Computed values

When HfNi2Zn (space group P4/mmm) is calculated with HSE06, the elastic stiffness c13 is 113.7 GPa, the elastic stiffness c33 is 216.9 GPa, the elastic stiffness c44 is 49.88 GPa, the Poisson's ratio νH in the Hill approximation is 0.331, the longitudinal wave speed cL in a polycrystal is 4.536 km/s and the transverse elastic wave velocity in the polycrystal is 2.282 km/s.
We ran r2SCAN on ordered Mg0.25Cd0.5Hg0.25Te (space group P3m1) and found that its elastic stiffness c13 is 25.97 GPa, its elastic stiffness c33 is 68.05 GPa, its elastic stiffness c44 is 11.33 GPa, its Poisson's ratio νH in the Hill approximation is 0.346, its longitudinal wave speed cL in a polycrystal is 3.179 km/s and its transverse elastic wave velocity in the polycrystal is 1.542 km/s.